Task: estimate the HSE06 result for hexagonal BaAlGe (#187) (r2SCAN lattice parameters and atomic positions) (remark: the lattice has imaginary phonons at 295 K in one or more functionals).
Answer: mean Fermi velocity 5.93 ×10⁵ m/s

Q: What does HSE06 give for orthorhombic Al2NiSc (#63) (r2SCAN-relaxed structure, a < c < b)?
A: The mean Fermi velocity is 6.54 ×10⁵ m/s.

Task: estimate the r²SCAN result for full-Heusler LiPd2Ge (r2SCAN lattice parameters and atomic positions) (remark: the lattice has imaginary phonons at 295 K in one or more functionals).
Answer: mean Fermi velocity 8.37 ×10⁵ m/s

Task: estimate the HSE06 result for orthorhombic YRh3Si2 (#74) (relaxed using the r2SCAN functional, c the shortest axis and b the longest).
Answer: mean Fermi velocity 6.51 ×10⁵ m/s

Q: What does r²SCAN give for tetragonal SrNi2P2 (#139) (r2SCAN lattice parameters and atomic positions)?
A: The mean Fermi velocity is 5.30 ×10⁵ m/s.

Q: What does PBEsol give for hexagonal LaAuGe (#186) (r2SCAN lattice parameters and atomic positions)?
A: The mean Fermi velocity is 3.57 ×10⁵ m/s.

Q: What does LAK give for hexagonal InTaSe2 (#187) (r2SCAN lattice parameters and atomic positions) (remark: the lattice has imaginary phonons at 295 K in one or more functionals)?
A: The mean Fermi velocity is 6.40 ×10⁵ m/s.

Task: estimate the r2SCAN+SOC result for rock salt scandium monobismuthide (#225) (r2SCAN lattice parameters and atomic positions) (remark: without dispersion, so weakly bound layers or chains may lie too far apart).
Answer: mean Fermi velocity 6.30 ×10⁵ m/s

Task: estimate the r²SCAN result for cubic elemental rhodium (#225) (r2SCAN lattice parameters and atomic positions).
Answer: mean Fermi velocity 6.99 ×10⁵ m/s

Q: What does PBEsol give for hexagonal TiRuP (#189) (r2SCAN lattice parameters and atomic positions)?
A: The mean Fermi velocity is 2.10 ×10⁵ m/s.

Task: estimate the HSE06 result for BaSb2 (P21/m) (r2SCAN structure, axes b < a < c) (remark: without dispersion, so weakly bound layers or chains may lie too far apart; its Fermi surface is small, so slight doping could change this greatly; this method found a gap on its coarse mesh, which may be false).
Answer: mean Fermi velocity 3.71 ×10⁵ m/s

Task: estimate the LAK result for LaRhGe2 (Cmcm) (r2SCAN structure, axes c < a < b).
Answer: mean Fermi velocity 6.62 ×10⁵ m/s